Calculated properties

DFT-r2SCAN gives a Zn atom (bonded to 4 O; to 3 O without the defect; 2.94 Å from the defect) at interstitial H (charge -1; as H on metal; nearest metals In at 1.8 Å, In at 2.1 Å, Zn at 2.9 Å, In at 3.4 Å and In at 3.5 Å) in low-density non-crystalline InGaZnO₄ (mass density 5.53 g/cm³) (remark: not checked against measurements; a learned potential made the glass; usually not the lowest form at this charge; without the cell's charged background, about 0.2 eV higher per unit of positive charge; with the core hole its sign may differ) an initial-state zinc 1s core-electron binding energy minus its mean value in the film without defects of 0.17 eV and a ΔEB(Zn 1s, initial state) with respect to the same site in the defect-free cell of -0.19 eV.

rev-vdW-DF2//r²SCAN+rVV10 predicts that the reaction [C8H17O3P]H* + RuO4 → [C8H17O3P]ORuO2(OH)* at a full inhibitor layer of octylphosphonic acid (bound by OctPO3H2 + OH* → PC8H18O3* + H2O; 0.7 per nm²) on amorphous SiO₂ with a methylated surface, used as a model of SiOCH, having 2.8 Si-CH₃ and 1.4 OH per square nanometer (surface cell area 1.45 nm²) (remark: not checked against measurements; one patch of a glass that a learned potential made; the slab may have a lower form) has a transition-state energy relative to the separated reactants of 0.57 eV, a ΔE‡ (from the adsorbed state) of 0.87 eV and an adsorbed-product state energy with respect to the isolated reactants of -1.27 eV.